A phosphorus atom occupying a nitrogen lattice site (PN) (next to 1 Al and 3 Ga) in GaAlN2 (#160) (1 in 14) was studied in PBEsol, where its calculated widest band gap in the vicinity of the Fermi level equals 2.102 eV and its calculated E_LUMO − E_HOMO equals 2.102 eV.
Within HSE06, a sheet of AlP (aluminum phosphide) is found to have an IP of 5.85 eV.
A (110)-oriented surface of KNaLi2Te2 (#51) (4.6 Å film) was studied in PBE+D3(BJ), where its EA equals 1.84 eV.
YAl4 (#74) was studied in r2SCAN, where its V/N equals 18.9 A^3/atom.
Within PBEsol, a (001)-oriented surface of LiNbO3 (lithium niobate) (#15) (19.6 Å film) is found to have a surface energy of 2.28 J m⁻².
A (110)-oriented surface of Mn2IrAu (#123) (4.0 Å film) was studied in PBE (remark: not the ground state), where its net magnetization equals 2.15 Bohr magnetons per atom.
Within PBEsol, the (001) surface of GaNbO4 (C2/m) (6.3 Å film) is found to have an EA of 3.15 eV.
Within rVV10, a (001)-oriented surface of WGe2 (tungsten digermanide) (#139) (8.3 Å film) (remark: doubtful: it includes the strain energy of another functional's geometry) is found to have a surface energy of 1.44 J m⁻².
A sheet of VF4 (vanadium tetrafluoride) (#14) (2 layers) was studied in LDA, where its maximum spin magnetic moment on a single atom equals 1.068 Bohr magnetons.
A neutral As vacancy in Al6As2PSb3 (P31m) (36-atom cell) was studied in PBEsol (remark: doubtful), where its net μ_spin per cell equals 0.480 Bohr magnetons and its maximum spin magnetic moment on a single atom equals 0.015 Bohr magnetons.
Within PBEsol, a (11-20)-oriented surface of InGaNSb (#156) (3.9 Å film) is found to have an IP of 4.97 eV.
Within LDA, a sheet of SnGeSe2 (#26) (1 layer) (remark: doubtful) is found to have an IP of 4.97 eV.